Computed values

With DFT (r2SCAN), we obtain for the (101) surface of Ba3PdAs2 (space group Pnma) a surface energy σ of 0.4 J m-2.
Calculations on the (001) surface of Sc12Cu5In (space group Immm) with DFT (r2SCAN) yield a surface energy σ of 1.5 J m-2.
Calculations on monoclinic ZnNi3B2(11-3) (space group C2/m) (no spin) with DFT (r2SCAN) yield a surface energy σ of 1.9 J m-2.
Calculations on tetragonal Ga2BeGeN4(211) (space group I-42m) with DFT (r2SCAN) (remark: may be polar) yield a surface energy σ of 2.6 J m-2.
With r2SCAN+rVV10, we obtain for hexagonal Al3PdSc3Si2(20-21) (space group P-62m) a surface energy σ of 1.7 J m-2.
Calculations on the (120) surface of Cs5AsS4Cl2 (space group Amm2) with DFT (r2SCAN) (remark: perhaps lowered by a distortion) yield a surface energy σ of 0.2 J m-2.
Calculations on the (311) surface of YMgFe4 (space group F-43m) with DFT (r2SCAN) yield a surface energy σ of 1.6 J m-2.
Calculations on monoclinic Sn4Au2Pt(100) (space group C2/m) with RPBE yield a surface energy σ of 0.5 J m-2.
Calculations on cubic Ir2Ce(100) (space group Fd-3m) with DFT (r2SCAN) yield a surface energy σ of 1.8 J m-2.
Calculations on the (10-12) surface of CaMg2Sb2 (space group P-3m1) with DFT (r2SCAN) yield a surface energy σ of 0.6 J m-2.
Calculations on the (110) surface of ZrIn (space group P4/mmm) with DFT (r2SCAN) yield a surface energy σ of 1.3 J m-2.
With DFT (r2SCAN), we obtain for tetragonal barium cyanamide(112) a surface energy σ of 0.5 J m-2.
Calculations on orthorhombic CdHgPI(001) (space group Pmma) with r2SCAN+rVV10 yield a surface energy σ of 0.2 J m-2.
Calculations on trigonal InSiS3(0001) (space group P-31m) with r2SCAN+rVV10 yield a surface energy σ of 0.1 J m-2.
Calculations on orthorhombic Ni2Co2GdB(021) (space group Cmm2) with DFT (r2SCAN) yield a surface energy σ of 2.0 J m-2.
With DFT (r2SCAN), we obtain for the (001) surface of MgZrPt6 (space group P4/mmm) a surface energy σ of 2.0 J m-2.
With r2SCAN+rVV10, we obtain for orthorhombic ScHgCsTe3(011) (space group Cmcm) a surface energy σ of 0.4 J m-2.
Calculations on hexagonal CuCaSb(0001) (space group P63/mmc) with DFT (r2SCAN) yield a surface energy σ of 0.9 J m-2.
Calculations on orthorhombic Sc3ThAs4(201) (space group Cmmm) with r2SCAN+rVV10 yield a surface energy σ of 0.9 J m-2.
Calculations on orthorhombic Ta2ZrC(110) (space group Cmmm) with r2SCAN+rVV10 yield a surface energy σ of 3.0 J m-2.
Calculations on triclinic Ca7MnO16(100) (space group P1) with DFT (r2SCAN) yield a surface energy σ of 0.5 J m-2.
Calculations on the (110) surface plane of maximum microcline (AlKSi3O8) with DFT (r2SCAN) yield a surface energy σ of 1.1 J m-2.
With DFT (r2SCAN), we obtain for half-Heusler RuHfSb(110) a surface energy σ of 1.5 J m-2.
Calculations on hexagonal Ni6YGe4(10-11) (space group P-6m2) (no spin) with DFT (r2SCAN) yield a surface energy σ of 1.6 J m-2.
With r2SCAN+rVV10, we obtain for hexagonal Nb3MnSe6(0001) (space group P6322) a surface energy σ of 0.7 J m-2.
With DFT (r2SCAN), we obtain for monoclinic Ti7Zn16PbO32(22-1) (space group C2/m) (remark: may be polar) a surface energy σ of 1.2 J m-2.
With r2SCAN+rVV10, we obtain for rhombohedral InCdAsS(01-15) (space group R3m) (remark: may be polar) a surface energy σ of 0.8 J m-2.
With DFT (r2SCAN), we obtain for orthorhombic AgMoO6As(010) (space group P212121) a surface energy σ of 0.3 J m-2.
Calculations on monoclinic Ru3BaO9(001) (space group P21/m) with DFT (r2SCAN) yield a surface energy σ of 0.5 J m-2.
With DFT (r2SCAN), we obtain for the (10-1) surface of SrCaCrNbO6 (space group Pc) a surface energy σ of 1.5 J m-2.
With DFT (r2SCAN), we obtain for orthorhombic Sn3Sr7O2(010) (space group Cmmm) a surface energy σ of 0.4 J m-2.
With DFT (r2SCAN), we obtain for the (100) surface of orthorhombic MgSiN2 (space group Pna21) a surface energy σ of 2.1 J m-2.